Simulation summary

When CuAu-ordered Ga2SbAs (P-4m2) is calculated with r2SCAN+rVV10, the one-dimensional r.m.s. amplitude of vibration of gallium atoms at 0 K is 0.044 Å, the one-dimensional r.m.s. amplitude of vibration of antimony atoms at 0 K is 0.037 Å and the one-dimensional r.m.s. amplitude of vibration of arsenic atoms at 0 K is 0.041 Å.

We ran r2SCAN on YGG (yttrium gallium garnet) and found that its one-dimensional r.m.s. amplitude of vibration of yttrium atoms at 0 K is 0.035 Å, its one-dimensional r.m.s. amplitude of vibration of gallium atoms at 0 K is 0.035 Å and its one-dimensional r.m.s. amplitude of vibration of oxygen atoms at 0 K is 0.052 Å.

When Ta2S3 (P6322) is calculated with r2SCAN, the one-dimensional r.m.s. amplitude of vibration of tantalum atoms at 0 K is 0.027 Å and the one-dimensional r.m.s. amplitude of vibration of sulfur atoms at 0 K is 0.043 Å.

When calcium metagermanate perovskite (Pnma, orthorhombic) is calculated with r2SCAN, the one-dimensional r.m.s. amplitude of vibration of calcium atoms at 0 K is 0.046 Å, the one-dimensional r.m.s. amplitude of vibration of germanium atoms at 0 K is 0.032 Å and the one-dimensional r.m.s. amplitude of vibration of oxygen atoms at 0 K is 0.054 Å.

When beta-magnesium chloride (P-3m1, trigonal) is calculated with r2SCAN+rVV10, the one-dimensional r.m.s. amplitude of vibration of magnesium atoms at 0 K is 0.061 Å and the one-dimensional r.m.s. amplitude of vibration of chlorine atoms at 0 K is 0.056 Å.

We ran r2SCAN on CuAlGeSe4 (I-4, tetragonal) and found that its one-dimensional r.m.s. amplitude of vibration of copper atoms at 0 K is 0.053 Å, its one-dimensional r.m.s. amplitude of vibration of aluminum atoms at 0 K is 0.053 Å, its one-dimensional r.m.s. amplitude of vibration of germanium atoms at 0 K is 0.041 Å and its one-dimensional r.m.s. amplitude of vibration of selenium atoms at 0 K is 0.043 Å.

When Eu4As2O (I4/mmm) is calculated with r2SCAN+rVV10, the one-dimensional r.m.s. amplitude of vibration of europium atoms at 0 K is 0.041 Å, the one-dimensional r.m.s. amplitude of vibration of arsenic atoms at 0 K is 0.045 Å and the one-dimensional r.m.s. amplitude of vibration of oxygen atoms at 0 K is 0.071 Å.

When DyCr4Al8 (I4/mmm, tetragonal) is calculated with r2SCAN, the one-dimensional r.m.s. amplitude of vibration of dysprosium atoms at 0 K is 0.034 Å, the one-dimensional r.m.s. amplitude of vibration of chromium atoms at 0 K is 0.041 Å and the one-dimensional r.m.s. amplitude of vibration of aluminum atoms at 0 K is 0.052 Å.

We ran r2SCAN on L12 TiPd3 (Pm-3m) and found that its one-dimensional r.m.s. amplitude of vibration of titanium atoms at 0 K is 0.046 Å and its one-dimensional r.m.s. amplitude of vibration of palladium atoms at 0 K is 0.035 Å.

We ran r2SCAN on NiCu3 (Cmmm, orthorhombic) and found that its one-dimensional r.m.s. amplitude of vibration of nickel atoms at 0 K is 0.041 Å and its one-dimensional r.m.s. amplitude of vibration of copper atoms at 0 K is 0.040 Å.

When Nb2Pd3Se8 (Pbam, orthorhombic) is calculated with r2SCAN, the one-dimensional r.m.s. amplitude of vibration of palladium atoms at 0 K is 0.038 Å, the one-dimensional r.m.s. amplitude of vibration of niobium atoms at 0 K is 0.035 Å and the one-dimensional r.m.s. amplitude of vibration of selenium atoms at 0 K is 0.041 Å.

We ran r2SCAN on Pb2UO2(PO4)2 (P-1) and found that its one-dimensional r.m.s. amplitude of vibration of lead atoms at 0 K is 0.038 Å, its one-dimensional r.m.s. amplitude of vibration of uranium atoms at 0 K is 0.030 Å, its one-dimensional r.m.s. amplitude of vibration of phosphorus atoms at 0 K is 0.042 Å and its one-dimensional r.m.s. amplitude of vibration of oxygen atoms at 0 K is 0.064 Å.

We ran r2SCAN+U on KAg2FeV2O8 (P-3, trigonal) and found that its one-dimensional r.m.s. amplitude of vibration of potassium atoms at 0 K is 0.069 Å, its one-dimensional r.m.s. amplitude of vibration of silver atoms at 0 K is 0.046 Å, its one-dimensional r.m.s. amplitude of vibration of iron atoms at 0 K is 0.042 Å, its one-dimensional r.m.s. amplitude of vibration of vanadium atoms at 0 K is 0.039 Å and its one-dimensional r.m.s. amplitude of vibration of oxygen atoms at 0 K is 0.066 Å.

We ran r2SCAN on CaCu(AsO4)(OH) (calcium copper arsenate hydroxide) (P212121, orthorhombic) and found that its one-dimensional r.m.s. amplitude of vibration of calcium atoms at 0 K is 0.049 Å, its one-dimensional r.m.s. amplitude of vibration of copper atoms at 0 K is 0.042 Å, its one-dimensional r.m.s. amplitude of vibration of hydrogen atoms at 0 K is 0.123 Å, its one-dimensional r.m.s. amplitude of vibration of arsenic atoms at 0 K is 0.035 Å and its one-dimensional r.m.s. amplitude of vibration of oxygen atoms at 0 K is 0.059 Å.

When MgAgP (F-43m) is calculated with r2SCAN, the one-dimensional r.m.s. amplitude of vibration of magnesium atoms at 0 K is 0.060 Å, the one-dimensional r.m.s. amplitude of vibration of silver atoms at 0 K is 0.049 Å and the one-dimensional r.m.s. amplitude of vibration of phosphorus atoms at 0 K is 0.052 Å.

We ran r2SCAN+U on Bi3CoO7 (Ama2) and found that its one-dimensional r.m.s. amplitude of vibration of bismuth atoms at 0 K is 0.030 Å, its one-dimensional r.m.s. amplitude of vibration of cobalt atoms at 0 K is 0.035 Å and its one-dimensional r.m.s. amplitude of vibration of oxygen atoms at 0 K is 0.058 Å.

When ordered In0.5Al0.5Sb (P-4m2, tetragonal) is calculated with r2SCAN+rVV10, the one-dimensional r.m.s. amplitude of vibration of indium atoms at 0 K is 0.043 Å, the one-dimensional r.m.s. amplitude of vibration of aluminum atoms at 0 K is 0.055 Å and the one-dimensional r.m.s. amplitude of vibration of antimony atoms at 0 K is 0.040 Å.

When Sr2P2TeO9 (P-1, triclinic) is calculated with r2SCAN, the one-dimensional r.m.s. amplitude of vibration of strontium atoms at 0 K is 0.043 Å, the one-dimensional r.m.s. amplitude of vibration of phosphorus atoms at 0 K is 0.042 Å, the one-dimensional r.m.s. amplitude of vibration of tellurium atoms at 0 K is 0.033 Å and the one-dimensional r.m.s. amplitude of vibration of oxygen atoms at 0 K is 0.061 Å.

When RuB (ruthenium monoboride) (Immm, orthorhombic) is calculated with r2SCAN, the one-dimensional r.m.s. amplitude of vibration of ruthenium atoms at 0 K is 0.029 Å and the one-dimensional r.m.s. amplitude of vibration of boron atoms at 0 K is 0.055 Å.

When K2Be(C2O4)2 (potassium beryllium oxalate) (Pnma, orthorhombic) is calculated with r2SCAN, the one-dimensional r.m.s. amplitude of vibration of potassium atoms at 0 K is 0.063 Å, the one-dimensional r.m.s. amplitude of vibration of beryllium atoms at 0 K is 0.065 Å, the one-dimensional r.m.s. amplitude of vibration of carbon atoms at 0 K is 0.060 Å and the one-dimensional r.m.s. amplitude of vibration of oxygen atoms at 0 K is 0.070 Å.

When PtSnSe4 (C2/m, monoclinic) is calculated with r2SCAN+rVV10, the one-dimensional r.m.s. amplitude of vibration of platinum atoms at 0 K is 0.029 Å, the one-dimensional r.m.s. amplitude of vibration of tin atoms at 0 K is 0.037 Å and the one-dimensional r.m.s. amplitude of vibration of selenium atoms at 0 K is 0.040 Å.

When CrZrO4 (P2/c, monoclinic) is calculated with r2SCAN+U, the one-dimensional r.m.s. amplitude of vibration of chromium atoms at 0 K is 0.036 Å, the one-dimensional r.m.s. amplitude of vibration of zirconium atoms at 0 K is 0.033 Å and the one-dimensional r.m.s. amplitude of vibration of oxygen atoms at 0 K is 0.052 Å.

We ran r2SCAN on CsAc3F10 (Fm-3m, cubic) and found that its one-dimensional r.m.s. amplitude of vibration of cesium atoms at 0 K is 0.052 Å, its one-dimensional r.m.s. amplitude of vibration of actinium atoms at 0 K is 0.031 Å and its one-dimensional r.m.s. amplitude of vibration of fluorine atoms at 0 K is 0.073 Å.

We ran r2SCAN on ZnIrTaO6 (P42nm, tetragonal) and found that its one-dimensional r.m.s. amplitude of vibration of zinc atoms at 0 K is 0.042 Å, its one-dimensional r.m.s. amplitude of vibration of iridium atoms at 0 K is 0.025 Å, its one-dimensional r.m.s. amplitude of vibration of tantalum atoms at 0 K is 0.029 Å and its one-dimensional r.m.s. amplitude of vibration of oxygen atoms at 0 K is 0.054 Å.